Calculations on the (110) facet of WGeSi (I4mm) (4.6 Å film) with PET-OMAD-S (machine-learned potential) yield a surface energy of 1.94 J m-2. Calculations on the (11-20) surface of TiSiC2 (P3m1) (6.4 Å film) with DFT (PBE) yield a surface energy of 1.93 J m-2. Calculations on the (110) facet of ordered PbS<sub>0.8</sub>Se<sub>0.2</sub> (I4/mmm) (11.8 Å film) with DFT (r2SCAN) (remark: doubtful: it includes the strain energy of another functional's geometry) yield a surface energy of 0.15 J m-2. Calculations on the (010) facet of ordered Ga<sub>0.5</sub>Al<sub>0.5</sub>N (Pmc2<sub>1</sub>) (5.5 Å film) with MACE-MPA-0 (machine-learned potential) yield a surface energy of 1.45 J m-2. Calculations on the (100) surface of BaZn2P2 (I4/mmm) (4.0 Å film) with AM05 (remark: doubtful: it includes the strain energy of another functional's geometry) yield a surface energy of 0.81 J m-2. With PET-OMAD-S (machine-learned potential), we obtain for the (010) facet of TiW<sub>2</sub> (Cmmm) (20.2 Å film) a surface energy of 2.75 J m-2. Calculations on the (100) facet of stishovite (silica) (P4<sub>2</sub>/mnm) (16.9 Å film) with revPBE+D3(BJ) (remark: doubtful: it includes the strain energy of another functional's geometry) yield a surface energy of 1.62 J m-2. As measured, SiO2 (phase not stated) has a mean surface energy of 0.287 J/m² (surface free energy in vacuo). With PET-OMat-S (machine-learned potential), we obtain for the (001) surface of PtSnSe (P213) (6.4 Å film) a surface energy of 0.33 J m-2.